Crystal	Space group	System	Theory	Remark	Result
amorphous In-Zn oxide (In:Zn = 2:1)	-	O atom (bonded to 2 In and 2 Zn at 1.96 to 2.14 Å), defect-free, quenched sample 1	LAK on r²SCAN geometries	such values missed their lab check; a learned potential made the glass	NQCC C_Q for ¹⁷O 2.40 MHz
organosilicate glass (SiCOH) with CH3/Si = 1 (Si₂₂C₂₂O₃₃H₆₆ model)	-	reaction Si-CH3 + H2O → Si-OH + CH4 of one molecule with one Si-CH3 bond, before reaction, with the molecule sitting by one 1.84 Å bond taken as typical, where the attacked silicon bonds to 3 O and 1 C and the departing carbon to 3 H and 1 Si, making angles of 111°, 111° and 111° with the bond	r²SCAN+rVV10	the glass is a bond-switching model	net charge on the attacked Si by Bader partitioning 3.16 e; partial charge (Bader) on the leaving C -0.81 e; Bader charge of the oxygen from the molecule -1.27 e; AIM charge on the hydrogen atom being transferred 0.62 e
amorphous In-Zn oxide (In:Zn = 1:5)	-	O atom (bonded to 4 Zn; to 5 Zn without the defect; 2.96 Å from the defect) at an O vacancy (charge 0; the missing O was bonded to 4 Zn; nearest metals Zn at 1.4 Å, Zn at 1.7 Å, Zn at 2.1 Å, Zn at 2.5 Å and Zn at 3.6 Å)	LAK on r²SCAN geometries	such values missed their lab check; a learned potential made the glass	NQCC C_Q for ¹⁷O 1.52 MHz
product complex of the gas-phase ligand exchange Rh(acac)(cod) + Zn(C2H5)2 → Rh(C2H5)(cod) + Zn(C2H5)(acac)	-	singlet; acac: acetylacetonate, cod: 1,5-cyclooctadiene	ωB97X-D3(BJ)	-	Rh–O separation for the bond that undergoes scission in the reaction 3.80 Å; MBO(Rh–O) for the bond broken during the reaction 0.03; Zn–C separation for the bond that undergoes scission in the reaction 2.90 Å; MBO(Zn–C) for the bond broken during the reaction 0.14; rhodium–carbon distance for the bond that the reaction forms 2.07 Å; Mayer bond order (MBO) of the Rh–C bond created during the reaction 0.85
dissociation of adsorbed C₂H₂ into 2 adsorbed CH on the Al-terminated Al₃Ti(110) surface	-	-	harmonic transition-state theory on r²SCAN+rVV10//rev-vdW-DF2	the same calculation in rev-vdW-DF2 missed its lab check on barriers	log10 of the forward rate coefficient in s⁻¹ at 200 °C 5.1; log10 of the forward rate coefficient in s⁻¹ at 300 °C 6.5; log10 of the forward rate coefficient in s⁻¹ at 400 °C 7.6; log10 of the reverse rate coefficient in s⁻¹ per surface site at 300 °C, for unit coverages of the reacting species 7.0; log10 of the reactive uptake coefficient per gas-surface collision at T = 300 °C 0.0
amorphous InGaZnO₄ (a-InGaZnO₄)	-	O atom (bonded to 3 In and 1 Ga; 3.99 Å from the defect) at interstitial H (charge -1; as a hydroxyl; nearest metals Ga at 2.4 Å, In at 2.5 Å, In at 2.7 Å, In at 2.9 Å and In at 3.1 Å)	r2SCAN	such values missed their lab check; a learned potential made the glass; metals trap two of the electrons, and in HSE06 such forms are almost never as stable as charge +1; includes a lasting rearrangement of the glass	NQCC C_Q for ¹⁷O 2.59 MHz; quadrupolar asymmetry parameter ηQ 0.66
an SnS-type monolayer of GeS	-	at +2% biaxial strain, in a form with the polar displacement turned along the zigzag axis, on the polar form's lattice	r²SCAN+rVV10	not checked against measurements	total-energy difference E − E(polar) 907.30 meV per 4-atom cell
+2 charge state of the peroxide created when holes self-trap in amorphous 1:2:1 In-Ga-Zn oxide	-	located within a few Å of an O atom contributing to the VBM, whose bonds to Zn were originally 1.89, 1.92 and 1.94 Å long	HSE06	a learned potential made the glass; not checked against measurements, and a related check on crystals missed; one site in one model; includes a lasting rearrangement of the glass	(2+/0) charge transition level below the CBM 2.03 eV; (2+/0) charge transition level above the VBM 0.78 eV
MoSi₂N₄/MoSi₂N₄ bilayer at 0° twist in AbBcBbA BcCaCcB registry	-	stacking listed bottom to top, anions in uppercase, under an out-of-plane electric field D/ε0, positive pointing up, fixed atomic positions, step = top minus bottom vacuum potential, excluding the drop of the applied field itself	LDA	not checked against measurements	dipole potential step at E_ext = 2 V/nm 3236.3 mV
SiO2 on Si(001) (model 2)	-	Si dangling bond (backed by three Si, a centre of the Pb family) near the interface, 1.1 Å into the Si from interface 1, total charge 0, reaction: Si-H → H in one of that atom's back bonds	RPBE	one path at one site in one model; the same calculation in HSE06 missed its lab check	barrier for the forward reaction 1.56 eV; reverse energy barrier 0.15 eV; energy of the final state relative to the initial state 1.41 eV
pristine Co(0001) against a methylated amorphous SiO₂ model of SiOCH bearing 2.8 Si-CH₃ and 1.4 OH groups per nm²	-	initial uptake of bis(ethylcyclopentadienyl)ruthenium after the inhibitor acetic acid (100 Pa; a full layer wherever it stays), gas-phase precursor at a pressure of 10 Pa	transition-state theory on r²SCAN+rVV10 (no better than guessing on published processes)	this method missed its lab check on sticking probabilities; first steps on ideal surfaces, not a film's selectivity; one patch of a glass that a learned potential made; the slab may have a lower form; this approach missed its lab check on selectivity	base-10 logarithm of the uptake rate on Co(0001) relative to SiOCH at 150 °C 6.9
alpha-quartz SiO₂	P3₂21	interstitial Cu diffusion, path: the lowest for long-range travel along one line, charge +1	r2SCAN	not checked against measurements	energy barrier to migration with the cell volume changed hydrostatically by -1.5% 0.056 eV; energy barrier to migration with the cell volume changed hydrostatically by +1.5% 0.049 eV; hopping barrier for (001) biaxial strain of -2% 0.067 eV; hopping barrier for (001) biaxial strain of +2% 0.043 eV; activation energy for migration in the most favorable orientation, uniaxially stressed along [100] to -1% strain 0.060 eV; activation energy for migration in the most favorable orientation, uniaxially stressed along [100] to +1% strain 0.039 eV